First-principles data

Crystal; Symmetry; Functional; Remark; Result
rhombohedral calcium zirconium oxide (CaZrO₃); No. 167; PBEsol; -; hole conductivity effective mass (directional harmonic mean) 0.740 mₑ
cubic potassium lithium tantalum oxide (KLiTa₂O₆); No. 225; r2SCAN; doubtful; hole conductivity effective mass (directional harmonic mean) 1.548 mₑ
trigonal Sn₃S₂Se₄; No. 156; optB88-vdW; -; hole conductivity effective mass (directional harmonic mean) 0.595 mₑ
BaCaAg4S4; C2/m; PBEsol; -; "hole conductivity effective mass (directional harmonic mean) 0.378 mₑ; polycrystalline shear modulus in the Voigt-Reuss-Hill approximation 24.65 GPa; Hill-averaged Young's modulus 65.69 GPa; Γ-point frequency of the computational cell's topmost phonon branch 278.6 cm^-1; mixing energy relative to CaAg₂S₂ and BaAg₂S₂ in the P3̄m1 structure 21.37 meV/atom; Hill-averaged Poisson ratio 0.332"
monoclinic ordered GeS₀.₈Te₀.₂; No. 12; HSE06; doubtful; hole conductivity effective mass (directional harmonic mean) 0.062 mₑ
orthorhombic aluminum vanadium oxide (AlVO₄); No. 63; PBEsol; -; "hole conductivity effective mass (directional harmonic mean) 1.876 mₑ; polycrystalline shear modulus in the Voigt-Reuss-Hill approximation 70.25 GPa; Hill-averaged Young's modulus 174.7 GPa; Hill-averaged Poisson ratio 0.244; longitudinal sound speed in the polycrystalline material 7.544 km s⁻¹"
rhombohedral indium gallium aluminum phosphide (InGa₃Al₄P₈); No. 160; LDA; -; hole conductivity effective mass (directional harmonic mean) 0.406 mₑ
monoclinic MgGeAs₂O₈; No. 12; PBEsol; doubtful; hole conductivity effective mass (directional harmonic mean) 1.963 mₑ
MgSc2Se4; R-3m; r2SCAN+rVV10; -; hole conductivity effective mass (directional harmonic mean) 1.155 mₑ
trigonal Na₆OPo₂; No. 164; MS-B86bl; -; hole conductivity effective mass (directional harmonic mean) 0.955 mₑ
YSc2Al2N5; Cm; r2SCAN+D3(BJ); -; hole conductivity effective mass (directional harmonic mean) 0.460 mₑ
rhombohedral cesium indium oxide (CsInO₂); No. 166; r2SCAN; doubtful: two programs disagree under PBEsol; hole conductivity effective mass (directional harmonic mean) 0.985 mₑ